Formula	Space group	System	Functional	Remark	Strain energy Es [meV per atom]	Average of the two in-plane principal stresses (tension taken as positive) [GPa]
CuPt-ordered InSb0.5As0.5	-	-1.2% isotropic strain within the (0001) plane	GGA-PBEsol	-	2.795	-1.211
Ba2TiSnO6	Pmm2	-1.5% isotropic strain within the (001) plane	rigid-ion Morse (force field)	doubtful	5.216	-4.263